The (100) surface of Cs2ZnSnTe4 in I-42m (9.0 Å film) was studied in LDA, where its electron affinity equals 4.03 eV.
PdAu4In in No. 12 was studied in GGA-PBEsol, where its density of states within about 0.4 eV of the Fermi level equals 0.321 states/eV per atom.
Measurements on La2S3 (phase not stated) find a formation enthalpy of -306.8 kcal/mol (298 K). Within PET-MAD-S 1.6 (machine-learned potential), La2S3 in No. 12 is found to have a formation energy of -2.43 eV/atom.
Within SevenNet-l3i5 (machine-learned potential), Ba2InO4 in No. 139 is found to have a formation energy of -2.04 eV/atom.
The (10-10) face of Ta4Nb5 in No. 164 (4.0 Å film) was studied in r²SCAN, where its calculated band gap equals 0.00 eV.
The (11-20) face of TiCoSi4 in No. 166 (5.4 Å film) was studied in SCAN+rVV10 (remark: doubtful: it includes the strain energy of another functional's geometry), where its surface energy equals 2.08 J/m2.
CaPd4In2Sn in No. 166 was studied in r2SCAN+SOC, where its density of states within about 0.4 eV of the Fermi level equals 0.332 states/eV per atom.
A neutral W interstitial in ZrWN2 in P-6m2 (32-atom cell) was studied in GAM, where its density of states within about 0.4 eV of the Fermi level equals 0.407 states/eV per atom.
Within PET-OMAD-S (machine-learned potential), the (001) face of Ir2In5 in No. 15 (11.4 Å film) is found to have a surface energy of 1.20 J/m2.
Within r²SCAN, Se_Te in Co2PtTe4 in No. 141 (1 in 16) is found to have a lattice constant a of 7.572 Å, a lattice constant c of 10.69 Å, a mean distance from the doped site to its 4 nearest neighbours of 2.444 Å and a change in volume per atom of -1.152 %.
Sr6Si2SO in No. 12 was studied in MS1, where its formation energy equals -1.15 eV/atom.
A 2D slab of Hf3Se4Te2 in No. 12 (1 layer) was studied in r2SCAN+D3(BJ), where its electron affinity equals 4.82 eV.
C_N in ZnAlNO in No. 29 (1 in 8) was studied in GGA-PBEsol, where its substitution energy equals 4.72 eV.
Br substituting for O in GdCu2O4 in I41/a (1 in 16) was studied in GGA-PBEsol, where its substitution energy equals 3.02 eV.
A neutral Mn vacancy (next to 3 Co, 3 Mn and 6 Nb) in Nb3Mn5Co3Al in P3m1 (36-atom cell) was studied in GGA-PBEsol, where its density of states within about 0.4 eV of the Fermi level equals 1.213 states/eV per atom, its spin polarisation near the Fermi level equals -1.64 %, its net spin moment of the cell equals 2.781 μB and its largest spin moment on one atom equals 0.631 μB.
Within PBEsol+DMFT, Se substituting for C (next to 3 Hf and 3 Ti) in TiHf2C2N in P3m1 (1 in 8) is found to have a largest lasting moment of a d shell in the paramagnet of 0.185 μB and a largest instantaneous moment of a d shell of 1.521 μB.
Cl substituting for O in CaCuO2 in P4/mmm (1 in 16) was studied in LDA, where its density of states within about 0.4 eV of the Fermi level equals 0.170 states/eV per atom.
Within GGA-PBEsol, MnFe2PtPd2 in No. 2 is found to have a lattice constant a of 3.861 Å, a lattice constant b of 4.566 Å, a lattice constant c of 5.301 Å, a density of 11.70 g/cm³, a mean distance to the nearest neighbour of 2.601 Å and a mean distance from Mn to its 12 nearest neighbours of 2.698 Å.
Within GGA-PBEsol, Ti2CoGa in No. 123 is found to have an elastic Debye temperature of 388.9 K.
KAg3ZrSeS3 in No. 160 was studied in HSE, where its formation energy equals -0.92 eV/atom.
Ca substituting for Sr in BaSrAg2Te2F2 in P4mm (1 in 4) was studied in optB88-vdW, where its substitution energy equals 0.44 eV.
Within r2SCAN+D3(BJ), a sheet of Nb2TiSe6 in C2/m (2 layers) is found to have a mean distance to the nearest neighbour of 2.571 Å, a height between the outermost atoms of 9.492 Å and a mean spacing of the layers of 6.179 Å.
Al10As5P3Sb2 in No. 6 was studied in PET-OMat-S (machine-learned potential), where its transverse speed of sound in a polycrystal equals 2.895 km/s and its elastic Debye temperature equals 360.0 K.
CaZn2AlSi in Imm2 was studied in HSE (remark: doubtful: it includes the strain energy of another functional's geometry), where its formation energy equals -0.32 eV/atom.